| crystal | case | functional | remark | ¹⁷O C_Q [MHz] |
|---|---|---|---|---|
| amorphous phase of In-Ga-Zn-O with 1:3:6 cation stoichiometry | O atom (bonded to 4 Zn; 2.50 Å from the defect) at interstitial H (charge -1; as H on metal; nearest metals Zn at 1.6 Å, Zn at 1.7 Å, Zn at 2.8 Å, Zn at 2.8 Å and Ga at 2.9 Å) | HSE06 on r2SCAN geometries | such values missed their lab check; a learned potential made the glass; usually not the lowest form at this charge; includes a lasting rearrangement of the glass; the sign means little, as η is near 1 | -1.84 |